First-principles data

Compound; Symmetry; System; Theory; Remark; Formation enthalpy [eV]
GaNiPt2; P4/mmm, no. 123; neutral vacant Pt site (VPt), 32-atom simulation cell, with respect to the elemental phases; LDA; doubtful: it includes the strain energy of another functional's geometry; 1.95
TaTe3; P2_1/m, no. 11; neutral vacant Ta site (VTa) (site 1 of 2), 32-atom cell, Ta-rich growth conditions; N12; doubtful: it includes the strain energy of another functional's geometry; 2.52
Ni3Cr; P6_3/mmc, no. 194; neutral Ni on the Cr site (NiCr), 24-atom cell, Ni-rich growth conditions; HSE06; doubtful: it includes the strain energy of another functional's geometry; -0.18
Ca2BaAs2O8; R-3, no. 148; neutral vacant As site (VAs), 26-atom simulation cell, with respect to the elemental phases; SCAN+rVV10; doubtful: it includes the strain energy of another functional's geometry; 9.24